When the Ti4RhAg(110) surface in P4/mmm (8.5 Å film) is calculated with r2SCAN, the mean NN distance is 2.660 Å, the distance between the top and bottom atomic planes of the slab is 6.401 Å and the shortest nearest-neighbor distance is 2.569 Å.
When the NbNiB2(001) surface in Pnma (12.2 Å film) is calculated with HSE12, the work function is 4.61 eV.
We ran SG4 on the Li2SrAsH(100) surface in Cmcm (4.2 Å film) and found that its CBM depth below vacuum is 1.82 eV.
When Li2BaSiTe4 in I-42m is calculated with HSE06, the atomic volume is 31.6 Å³ per atom.
When CuAg3Hg2Si2Se4Te4 in C2 is calculated with HSE06 (remark: doubtful: it includes the strain energy of another functional's geometry), the mixing enthalpy with respect to Aem2 Cu2HgSiSe2Te2 and Aem2 Ag2HgSiSe2Te2 is -4.843 meV/atom.
We ran r2SCAN on a neutral silver-on-tin antisite in AgSnBi in R-3m (24-atom cell) and found that its DOS within ~0.4 eV of E_F is 0.226 states/eV per atom.
When TiTaCo2Al4 in Pmm2 is calculated with HSE06, the DOS within ~0.4 eV of E_F is 0.265 states/eV per atom.
We ran PBEsol on Ti2TaSi2 in P4/mbm and found that its atomic volume is 15.0 Å³ per atom.
We ran PET-MAD-S 1.6+D3(BJ) (machine-learned potential) on Zr3Pt2Se10 in C2/m and found that its modulus of rigidity (Hill average) is 16.95 GPa, its polycrystalline Young's modulus (Hill) is 43.33 GPa, its largest normal-mode wavenumber at the simulation cell's Brillouin-zone center is 252.7 cm⁻¹ and its Hill-averaged Poisson ratio is 0.278.
We ran PBEsol on LaNi2Ga in P63/mmc and found that its elastic constant C33 is 128.3 GPa, its elastic constant C44 is 24.98 GPa, its Hill-averaged Poisson ratio is 0.319, its longitudinal sound speed in the polycrystalline material is 4.330 km/s, its aggregate shear-wave velocity V_S is 2.231 km/s and its Debye temperature (elastic) is 285.4 K.
We ran PET-OMat-S (machine-learned potential) on LiSrBi in Pnma and found that its atomic volume is 29.5 Å³ per atom.
We ran PBEsol on double perovskite LiLa2NbO6 and found that its bulk elastic modulus is 103 GPa.
We ran r2SCAN on the ordered Cs0.2Rb0.8Br(110) surface in I4/mmm (10.4 Å film) and found that its surface energy is 0.11 J m-2.
When NaLiMnBr2Cl2 in Pm is calculated with r2SCAN, the density is 3.123 g cm⁻³, the mean NN distance is 2.626 Å, the length of lattice vector a is 7.889 Å, the lattice parameter b is 3.840 Å, the length of lattice vector c is 11.11 Å and the angle between the a and c axes of the conventional cell is 94.27 deg.
When substitutional platinum on the rhodium site (next to 10 Ir and 2 Rh) in Ir5Rh3 in Cmmm (1 in 12) is calculated with LDA, the DOS within ~0.4 eV of E_F is 1.113 states/eV per atom.
When the CdHg2Se2Te(100) surface in Cmc21 (19.8 Å film) is calculated with r2SCAN, the IP is 5.45 eV.